r2SCAN+rVV10//rev-vdW-DF2 predicts that the reaction Ni(CH2CHCH2)(Cp)* → Ni(CH2CHCH2)* + (Cp)* on Ni/Si-terminated NiSi(111) precovered with 2.6 Si per nm² (A = 1.16 nm²) (remark: the same calculation in rev-vdW-DF2 missed its lab check on clean surfaces' barriers; DFT didn't follow the whole path) has an activation barrier from the adsorbed reactant of 0.98 eV and an energy of the transition state relative to the gas-phase reactant of -0.90 eV.
HSE06 on r2SCAN geometries predicts that an O atom (bonded to 2 In, 1 Ga and 1 Zn at 1.90 to 2.31 Å) in amorphous InGaZnO₄ with a low mass density of 4.75 g cm⁻³ (non-defective cell, melt-quench realization 4) (remark: such values missed their lab check; a learned potential made the glass) has a quadrupole coupling C_Q of ¹⁷O of 3.08 MHz.
DFT-r2SCAN predicts that Pt (space group Fm3̄m) (under uniaxial tension along [110], all other stress components relaxed) (remark: a lower, probably false magnetic state was set aside) has a strain energy (at 1% tensile strain) of 0.5 meV/atom, a strain energy (at 1.75% tensile strain) of 1.5 meV/atom, a strain energy (at 2.1% tensile strain) of 2.0 meV/atom, a strain energy (at 2.5% tensile strain) of 2.6 meV/atom, a strain energy (at 3% tensile strain) of 3.4 meV/atom and a strain energy (at 3.8% tensile strain) of 4.6 meV/atom.
PBE0-D3(BJ)//ωB97X-D3(BJ) predicts that the gas-phase dissociation Mg(vinyl)Cl → Mg(vinyl) + Cl (remark: not checked against measurements) has a bond dissociation energy at 0 K of 4.74 eV.
r2SCAN ΔSCF on r2SCAN+rVV10 geometries gives a Pd atom (bonded to 4 O) of gaseous bis(hexafluoroacetylacetonato)palladium (Pd(hfac)2) (molecule in vacuo) (remark: its lab check passed, but lacked some of these elements; its calibration, in a metal, may not carry over; functionals disagree widely; less sure for a transition metal in a compound) a core-level Pd 3d5/2 binding energy (from the vacuum level, calibrated to one measured line) of 345.05 eV.
ωB97X-D3(BJ) gives gaseous SeMeCl⁺ (doublet, cation of: chloro(methyl)selenium) a Hirshfeld charge on the Se atom of 0.59 e, a Hirshfeld charge on the methyl ligand of 0.23 e, a Hirshfeld charge on the Cl atom of 0.17 e, a Hirshfeld spin population on the Se atom of 0.74, a Hirshfeld spin population on the methyl ligand of 0.07 and a Hirshfeld spin population on the Cl atom of 0.19.
DD-r2SCAN gives a vacancy of Hf in HfO2 (space group Pca21) (net spin 0 μB at charge -2 and 1 μB at charge -3, in a metastable form at charge -3) (remark: a lower electronic state was found; one charge is never the lowest (negative U); one vibration describes it poorly; such values missed their lab check) a Huang Rhys factor (charge -2, from the geometry of charge -3) of 35, an effective phonon energy (charge -2, along the -2/-3 configuration coordinate) of 83 meV and an effective phonon energy (charge -3, along the -2/-3 configuration coordinate) of 48 meV.
PBEsol on rescaled r2SCAN geometries predicts that an unsupported Ø 0.87 nm nanowire with [101̄0] axial orientation, made of Os (space group P6₃/mmc) (20 atoms/cell, 300 K, I ∥ wire axis) (remark: not checked against measurements; functionals differ widely on its moments) has a ballistic conductance of 5.87 G₀, a ballistic conductance per cross-sectional area of 0.773 ×10¹⁵ S/m², a ratio to the bulk's ballistic conductance per area of 0.680 and a ratio to the bulk's conductivity (at the same constant relaxation time) of 0.181.
DFT-r2SCAN gives Cl dopant at the fcc-Cu Σ17[001](410) STGB (replacing copper 0.9 Å from the grain-boundary plane, one solute atom for every 0.79 nm²) (remark: this method missed its lab check) a segregation energy from a substitutional site in bulk Cu (negative if bound) of -1.29 eV.
LAK on r2SCAN geometries gives an O atom (bonded to 1 In and 3 Zn; 3.04 Å from the defect) at an O vacancy holding one H (charge +1; as H on metal; the missing O was bonded to 1 In, 1 Ga and 2 Zn; nearest metals Ga at 1.7 Å, In at 2.2 Å, Zn at 2.9 Å, Zn at 3.0 Å and Zn at 3.0 Å) in amorphous In-Ga-Zn oxide (In:Ga:Zn = 3:1:2) (remark: such values missed their lab check; a learned potential made the glass; includes a lasting rearrangement of the glass) a quadrupole coupling C_Q of ¹⁷O of 4.19 MHz.
r2SCAN+rVV10 gives the reaction Al(NMe2)2* + F* → Al vacancy + AlF(NMe2)2(g) at a top Al atom (originally bonded to 3 F and 3 O) on fluorinated α-phase Al₂O₃(0001) with 10.2 F per square nanometre (with surface reconstruction, 1.37 nm² surface cell) (remark: not checked against measurements; the starting site has a lower form; the surface has many rebuilt forms, and lower ones may exist) a desorption energy of the etch product of 6.11 eV.
r2SCAN+rVV10 predicts that one Ti atom on a free-standing graphene membrane with a H-terminated nanopore made by removing one six-membered ring, with 6 rim atoms bearing one H each (saddle-point geometry for through-sheet diffusion) has a deformation energy of the sheet of 2.41 eV.
optB88-vdW//r2SCAN+rVV10 gives the reaction RuO4 → RuO3* + O* (with further changes of bonds, opening one of the surface's Si-N bonds) on amorphous Si3N4 with 4.3 F and 4.3 NH per nm² (1.16 nm² cell) (remark: not checked against measurements; its edge-sharing tetrahedra may be unusually reactive; one patch of a glass that a learned potential made; the slab has a lower form) a reaction energy (from the separated reactants to the adsorbed products) of -1.16 eV.
r2SCAN+rVV10//rev-vdW-DF2 gives CH2 adsorbed on Rh(111) precovered with 6.0 CH3 per nm² (1.01 nm² cell) (remark: the same calculation in rev-vdW-DF2 missed its lab check on clean surfaces; the search may have missed a lower arrangement of the layer; the slab's lower magnetic state isn't used) a formation energy (against CH4(g) and H2(g)) of 0.85 eV and a change in adsorption energy from the clean surface (positive if weaker) of 0.23 eV.
PBE0-D3(BJ)//ωB97X-D3(BJ) predicts that the gas-phase reaction HfCp2Cl2 + cyclo[NHSiH2NHSiH2] → Hf(cyclo[NSiH2NHSiH2])CpCl2 + CpH (second reactant: a molecular model of a silazane ring of two Si; surface modeled: silicon nitride) (remark: not checked against measurements; a structure keeps a stray imaginary mode) has a reaction enthalpy at 298 K of 40.9 kJ/mol.
rev-vdW-DF2 on r2SCAN+rVV10 geometries gives one Xe atom in hydrogenated amorphous silicon nitride (SiN:H) with 20% H (modelled as Si44N62H26) (at one cell's bottleneck, in a ring of 7 Si and 7 N atoms, centred 1.38 Å from the nearest atom of the undisturbed glass, closest contact Xe to H 2.28 Å) (remark: not checked against measurements; the glass is a bond-switching model; bonds of the glass change) a barrier to permeation (highest point of the easiest path through the glass, relative to the free gas) of 6.17 eV.